DFT results

[HSE06 with r2SCAN's spin-orbit shift] TiNBr on HfSe3 (remark: unreliable, as it has next to no gap): theoretical energy gap of the bottom layer = 1.05 eV, theoretical energy gap of the top layer = 1.60 eV
[r2SCAN+rVV10] Rh (111) bonded to LaAlO₃ (11−20): interfacial spacing d = 1.96 Å
[r2SCAN+rVV10] Ca (110)/Zn₂SiO₄ (11-20) interface: d_min (film–substrate) = 2.13 Å, interface dipole potential = -2.07 eV
[HSE06 + spin-orbit coupling] junction between GaN and AlN on a (10−10) Al₀.₆₂₅Ga₀.₃₇₅N substrate: conduction band offset ΔE_c (positive if lower in the first layer) = 1.21 eV, theoretical energy gap of the first layer = 3.40 eV, theoretical energy gap of the second layer = 5.53 eV [experiment: the interface of AlN with GaN: conduction band offset 1.45 eV (in size, (0001) face, AlN on GaN(0001), photoemission)]
[r2SCAN+rVV10] rhombohedral GeTe (11-20)/MoSe₂ (0001) interface: work of separation (WoS) = 0.292 J/m2, d_min (film–substrate) = 3.54 Å, interface dipole potential = -0.0488 eV
[r2SCAN+rVV10] Zn₂SnO₄ (001) [spinel (100)]/SrS (100) interface: work of separation (WoS) = 1.40 J/m2, d_min (film–substrate) = 2.27 Å, interface dipole potential = 0.582 eV
[r2SCAN+rVV10 with HSE06 band edges] Cr₂AlC (0001)/hexagonal BN (0001) interface (remark: this method failed a lab check: a barrier's change between two metals on one substrate): n-type SBH = 2.24 eV, p-type SBH = 3.27 eV
[r2SCAN+rVV10 with HSE06 band edges] MoSi2N4 on BiITe: conduction band offset ΔE_c (positive if lower in the bottom layer) = 1.00 eV
[r2SCAN+rVV10] SnSe (100) (Pnma)/RbLuS₂ (10-14) interface: work of separation (WoS) = 0.558 J/m2, d_min (film–substrate) = 2.81 Å, interface dipole potential = 0.483 eV
[r2SCAN+rVV10] YF₃ (101)/BiI₃ (0001) interface: work of separation (WoS) = 0.198 J/m2, d_min (film–substrate) = 3.09 Å, interface dipole potential = 0.0628 eV
[r2SCAN+rVV10] Fm-3m BaF2(110) on P4/nmm PbBrF(001): work of separation (WoS) = 0.229 J/m2, d_min (film–substrate) = 3.40 Å, interface dipole potential = -0.0525 eV
[DFT-r2SCAN] amorphous SiO2/HfO2 with an oxide layer of 50% Nd and 50% Ta (remark: a learned potential made the glass): ΔV_T = -0.297 V, thickness increase = 2.94 Å, energy per cation relative to the crystalline oxide = -0.227 eV
[DFT-r2SCAN] Ni₂Ti₂Si₃ in Cmcm: crystallographic density D_x = 5.31 g/cm^3, ΔE vs. competing phases = 87 meV atom⁻¹, cohesive energy E_c = 5.34 eV per atom, Fermi-level density of states = 0.52 per eV per atom
[r2SCAN+rVV10] 4H SiC(10-10) on Pnma SrCaSn(100), fit 2: work of separation (WoS) = 1.71 J/m2, d_min (film–substrate) = 2.45 Å, interface dipole potential = 2.57 eV
[r2SCAN+rVV10] WP₂ (010)/GaSb (100) interface: d_min (film–substrate) = 2.34 Å, interface dipole potential = 0.627 eV
[r2SCAN+rVV10 with HSE06 band edges] ZnGa₂O₄ (111)/YPO₄ (110) heterojunction: valence band offset ΔE_v (positive if lower in the substrate) = 1.38 eV, conduction band offset ΔE_c (positive if lower in the substrate) = -2.08 eV
[r2SCAN+rVV10 with HSE06 band edges] monolayer MoSSe (Se side down) on Cu(111) (remark: this method failed a lab check: a barrier's change between two contacts, against spectra): n-type SBH = 0.693 eV, p-type SBH = 1.25 eV
[r2SCAN+rVV10 with HSE06 band edges] hexagonal NbN (10-10)/KH (100) interface, fit 2 (remark: this method failed a lab check: a barrier's change between two metals on one substrate): n-type SBH = 3.93 eV, p-type SBH = 0.572 eV
[a dielectric-dependent hybrid + spin-orbit coupling] junction between PbSnO3 and Pb0.5Ba0.5ZrO3 on a (001) Pb0.5Ba0.5ZrO3 substrate (remark: this method failed a lab check: barrier for electrons): conduction band offset ΔE_c (positive if lower in the first layer) = 1.51 eV
[r2SCAN+rVV10] Fm-3m Pt(111) on F-43m CdS(111)A: d_min (film–substrate) = 2.23 Å, interface dipole potential = 0.161 eV
[r2SCAN+rVV10 with HSE06 band edges] Sr₃GeO (100)/GaAs (110) heterojunction: valence band offset ΔE_v (positive if lower in the substrate) = 0.776 eV, conduction band offset ΔE_c (positive if lower in the substrate) = 0.128 eV
[DFT-PBEsol] rock-salt TiN in Fm-3m: bulk modulus = 302 GPa [experiment: bulk modulus 325 GPa (cubic)]
[r2SCAN+rVV10] SrBi₂O₄ (100)/ScNbO₄ (110) interface: work of separation (WoS) = 0.472 J/m2, d_min (film–substrate) = 2.14 Å, interface dipole potential = -1.50 eV
[r2SCAN+rVV10] I41md NbAs(001) on P63mc ZnO(11-20): d_min (film–substrate) = 2.21 Å, interface dipole potential = -0.385 eV